Simulation summary

r2SCAN meta-GGA run on Y2NbPt4Ge3 (No. 115) finished: resistivity–mean free path product along the worst axis = 39.0 ×10⁻¹⁶ Ω m²
r2SCAN meta-GGA run on RuAuZn (No. 129) finished: resistivity–mean free path product along the worst axis = 33.9 ×10⁻¹⁶ Ω m²
r2SCAN+rVV10 run on Y7P3 (P63mc) finished: resistivity–mean free path product along the worst axis = 66.6 ×10⁻¹⁶ Ω m², transport spin polarisation = -12 %
r2SCAN+rVV10 run on Ba2Au3ZnSb4 (No. 115) finished: resistivity–mean free path product along the worst axis = 91.4 ×10⁻¹⁶ Ω m²
r2SCAN meta-GGA run on V2Fe5 (I4/mmm) finished: resistivity–mean free path product along the worst axis = 133 ×10⁻¹⁶ Ω m²
r2SCAN meta-GGA run on Sc3In2 (No. 166) finished: resistivity–mean free path product along the worst axis = 18.3 ×10⁻¹⁶ Ω m²
r2SCAN meta-GGA run on Ag2AuGe (No. 15) finished: resistivity–mean free path product along the worst axis = 15.8 ×10⁻¹⁶ Ω m²
r2SCAN+U run on KTi3Si2O(PO4)6 (No. 163) finished: resistivity–mean free path product along the worst axis = 861 ×10⁻¹⁶ Ω m², transport spin polarisation = 100 %
r2SCAN meta-GGA run on Cu6AlSn (No. 25) finished: resistivity–mean free path product along the worst axis = 9.34 ×10⁻¹⁶ Ω m²
r2SCAN meta-GGA run on Hf2CoZn (P4/mmm) finished: resistivity–mean free path product along the worst axis = 28.5 ×10⁻¹⁶ Ω m²
r2SCAN meta-GGA run on Ca3In11 (No. 71) finished: resistivity–mean free path product along the worst axis = 22.4 ×10⁻¹⁶ Ω m²
r2SCAN meta-GGA run on PtO(PO4) (No. 15) finished: resistivity–mean free path product along the worst axis = 185 ×10⁻¹⁶ Ω m²